tetragonal SrPdSb in No. 109 | SevenNet-l3i5 (machine-learned potential) (remark: without LO-TO splitting) | highest zone-center phonon 154 cm-1
hexagonal Ta₂Nb₃VN₆ in No. 187, Pb substituting for Nb (site 2 of 2), 1/12 substitution | r²SCAN+SOC | density of states within about 0.4 eV of the Fermi level 0.280 states/eV per atom
hexagonal TaPd₃ in No. 194 | r²SCAN | calculated band gap 0.0 eV
rhombohedral MoBiF₆ in No. 148, neutral Bi vacancy, 32-atom supercell, elemental reference states | MS-B86bl (remark: doubtful: it includes the strain energy of another functional's geometry) | formation energy 1.0 eV
monoclinic CoNi₄ (100) in No. 12, 3.5 Å slab | GGA-PBEsol | magnetic moment 0.9 μB/atom
hexagonal MoCr₂ (101̄0) in No. 194, 12.4 Å slab | GGA-PBEsol | surface energy 3.3 J/m2
Pt3Ni5 in C2/m, Fe substituting for Ni (next to 9 Ni and 3 Pt), 1 in 15 | HSE (remark: doubtful: the cells may be in different spin or electronic states, so their differences needn't come from the stated change) | density of states within about 0.4 eV of the Fermi level 0.256 states/eV per atom | spin polarisation near the Fermi level 2.35 % | net spin moment of the cell 19.96 μB | largest spin moment on one atom 3.535 μB
rhombohedral CuGeAsTe in No. 160, neutral As self-interstitial, 28 atoms/cell | PBEsol+D3(BJ) | density of states within about 0.4 eV of the Fermi level 0.383 states/eV per atom
orthorhombic Ta₅Ti₃C₈ in No. 21 | HSE | density of states within about 0.4 eV of the Fermi level 0.241 states/eV per atom
rhombohedral Cu₂Ni₃Ge₂ in No. 166 | r²SCAN | density of states within about 0.4 eV of the Fermi level 0.437 states/eV per atom
trigonal RuNiCuAl₃ in No. 156 | MN15-L | density of states within about 0.4 eV of the Fermi level 0.430 states/eV per atom
monoclinic Ag₂MnCr₂S₆ (110) in No. 12, 10.1 Å slab | LDA+U | electron affinity 5.4 eV
Hf3ZrPd2 in P4mm, (110) surface, 4.6 Å film | optB88-vdW (remark: doubtful: it includes the strain energy of another functional's geometry) | surface energy 2.0 J/m2
CsSnGaF6 in P1 | DFT-LDA | calculated widest gap near the Fermi level 4.146 eV | calculated gap between filled and empty levels 4.146 eV
monoclinic Tl₂TiCl₂Br₄ in No. 12 | HSE | calculated band gap 2.7 eV
orthorhombic UFeSi in No. 62, Co substituting for Fe, 1/8 substitution | DFT-LDA | density of states within about 0.4 eV of the Fermi level 1.591 states/eV per atom | net spin moment of the cell 0.000 μB | largest spin moment on one atom 0.000 μB
AlB2-type yttrium diboride (101̄1) in No. 191, 11.4 Å slab | r²SCAN+D3(BJ) | surface energy 2.1 J/m2
monoclinic LuScMn₂Fe₂C₄ in No. 5 | PBEsol+DMFT | largest lasting moment of a d shell in the paramagnet 0.241 μB | largest instantaneous moment of a d shell 1.859 μB | mass enhancement of the quasiparticles 1.237
triclinic ordered W₀.₅Mo₀.₅S₀.₂₅Te₁.₇₅ in No. 1, Sb substituting for Te (site 6 of 7), 1/14 substitution | rVV10 (remark: doubtful: it relaxed to a cell whose proportions differ from the given one's by over 8%) | calculated widest gap near the Fermi level 0.404 eV | calculated gap between filled and empty levels 0.000 eV
rhombohedral Y₃Sc₂ (112̄0) in No. 166, 3.4 Å slab | HSEsol | calculated band gap 0.0 eV
Sn2Ge6Se7Te in Pm, neutral Ge vacancy (site 3 of 6), 32-atom cell | PBE0 (remark: doubtful: the cells may differ in a second way, such as a distortion that only some of them made, so their differences needn't come from the stated change) | calculated widest gap near the Fermi level 0.713 eV | calculated gap between filled and empty levels 0.713 eV
hexagonal Ca₂Pd₆Ge₃ (101̄0) in No. 189, 6.3 Å slab | r²SCAN+SOC | calculated band gap 0.0 eV
Pb4HgSe5 in C2/m | GGA-PBEsol | volume 27 Å³/atom
monoclinic Y₅SiSe₅ (100) in No. 12, 18.2 Å slab | r²SCAN | work function 3.3 eV
MoPt2-type WPt₂, Pb substituting for W, 1/9 substitution | HSE | density of states within about 0.4 eV of the Fermi level 0.394 states/eV per atom
NiBi₂F₈, Sn substituting for Bi in a sheet, 1/6 substitution | HISS (remark: not the ground state; doubtful) | calculated widest gap near the Fermi level 2.506 eV
rhombohedral Zn₂HfGeO₆ in No. 146 | HSE | volume 11 Å³/atom
trigonal Zr₆VSb₂ in No. 157, In substituting for Sb, 1/6 substitution | MS-PBEl (remark: doubtful: it includes the strain energy of another functional's geometry) | substitution energy 1.4 eV
orthorhombic ordered Ga₀.₂₅Al₀.₇₅Sb in No. 38, Te substituting for Sb (next to 4 Al), 1/16 substitution | r²SCAN | substitution energy 0.6 eV
SrAg2Te2 in P-3m1, neutral Ag vacancy, 45-atom cell | GGA-PBEsol | mean outward shift of the defect site's first shell of neighbours -0.074 Å | largest shift of a host atom 0.098 Å
ScNbP in Pnma, (010) surface, 7.1 Å film | PET-OMAD-S (machine-learned potential) | surface energy 2.1 J/m2
MnP-type iron arsenide (001) in No. 62, 5.9 Å slab | PBEsol+SOC (remark: not the ground state) | density of states within about 0.2 eV of the Fermi level 1.092 states/eV per atom | largest spin moment on one atom 1.918 μB | largest orbital moment on one atom, in size 0.093 μB